First-principles data

Compound & Space group & System & Theory & Remark & Magnetization M [μB/atom] \\
\hline
MoVP2I2 & #187 & at 1.5 gigapascals & r²SCAN & doubtful & 0.50 \\